Within DFT (PBEsol), ScY₃O₆ (R-3) ((10-10) in-plane biaxial strain of +0.75%) is found to have an E_strained − E_unstrained of 1.189 meV atom⁻¹ and an average of the two in-plane principal stresses (tension taken as positive) of 1.958 GPa. Al₂PdPt₃Y₂ (P3m1) (under uniaxial strain of -1.5% in the [0001] direction) was studied in MACE-MPA-0 (machine-learned potential), where its cell volume per atom equals 19 A^3/atom. Within hybrid DFT (HSE06), ordered Sc₀.₅Ga₂.₅BN₄ (P3m1) (in the unit cell of ScAl₅B₂N₈) is found to have an electron effective mass m* of 0.79 m0. Within SCAN, Sn₃Cu (Pm-3m) (in the unit cell of CuIn₃) (remark: doubtful) is found to have a N(E) within ~0.2 eV of E_F of 0.316 states/eV per atom and an average v_F of 10.09 10⁵ m/s. Within DFT (PBEsol), AlPdZrLi (P-43m) is found to have a cell volume per atom of 16 A^3/atom. NO2 (P-1) (at 1.5 GPa) was studied in AK13, where its calculated E_gap equals 2.9 eV. Within DFT (PBEsol), AlGaN2 (P3m1) (P3m1 order with 50% unlike pairs) is found to have a cell volume per atom of 11 A^3/atom. Within r2SCAN+SOC, HfSrBaS₄ (Cmmm) (+1% equibiaxial strain in (001), other strain components zero) is found to have an E_strained − E_unstrained of 2.370 meV atom⁻¹ and an average of the two in-plane principal stresses (tension taken as positive) of 1.386 GPa. Within HISS, FeTl₂Se₂ (Ibam) (in the unit cell of K₂FeSe₂) (remark: doubtful: it relaxed to a cell whose proportions differ from the given one's by over 8%) is found to have a magnetic moment of 0.8 μB per atom. NiRhSr₂Si₂ (P-4m2) was studied in SevenNet-l3i5 (machine-learned potential), where its cell volume per atom equals 25 A^3/atom. Within DFT (PBEsol), SnMn₈ (I4/mmm) is found to have a N(E) within ~0.2 eV of E_F of 1.144 states/eV per atom. Within DFT (PBEsol), a sheet of HfSn2S6 (+2.4% biaxial strain in its plane) is found to have an electron effective mass m* of 0.66 m0. Within PBEsol+DMFT, PtNiMg₄S₈ (C2/m) (under uniaxial strain of -1.6% in the [100] direction) is found to have a calculated E_gap of 0.0 eV. Within hybrid DFT (HSE06), AuNa₅As₂ (R-3m) is found to have a calculated E_gap of 1.0 eV. ordered Hg₀.₇₅Zn₀.₂₅S₀.₇₅Te₀.₂₅ (Pm) was studied in DFT (r2SCAN), where its median of the energy distribution of optical transitions equals 3.644 eV. Within PET-OMAD-S (machine-learned potential), Hg₈Mg (I4/mmm) (remark: doubtful: it relaxed to a cell whose proportions differ from the given one's by over 8%) is found to have an E_f of -0.1 eV atom⁻¹. C₂Cl₄N₃P (Cmcm) (+1.5% equibiaxial strain in (010), other strain components zero) was studied in r2SCAN+D4, where its E_strained − E_unstrained equals 0.554 meV atom⁻¹ and its average of the two in-plane principal stresses (tension taken as positive) equals 0.285 GPa. BiCd₂AcO₆ (R3) ((0001) in-plane biaxial strain of -3.6%) was studied in hybrid DFT (HSE06), where its calculated E_gap equals 2.4 eV. InCs₂Sb (P2₁/m) (under uniaxial strain of +1% in the [010] direction) was studied in DFT (PBEsol), where its cell volume per atom equals 47 A^3/atom. Within PET-OMat-S (machine-learned potential), ordered Rb₀.₅Na₀.₅PbP (P3m1) is found to have a polycrystalline shear modulus in the Voigt-Reuss-Hill approximation of 11.33 GPa, a Young's modulus E in the Hill approximation of 28.76 GPa, a C11 of 45.33 GPa, a C12 of 14.52 GPa, a C13 of 12.05 GPa and a C33 of 26.43 GPa. Ga2O3 (Pnma) was studied in hybrid DFT (HSE06), where its calculated E_gap equals 3.4 eV. In experiments on Ga2O3 (monoclinic, C2/m), the band gap is 4.9 eV. Bi₂Ag₂O₂SSe (P4mm) was studied in r2SCAN+D3(BJ), where its cell volume per atom equals 18 A^3/atom. ZnNiRhTa (I-4m2) was studied in DFT (PBEsol), where its E_f equals -0.4 eV atom⁻¹. CoNiAg (P3m1) was studied in DFT (PBEsol), where its E_f equals 0.3 eV atom⁻¹.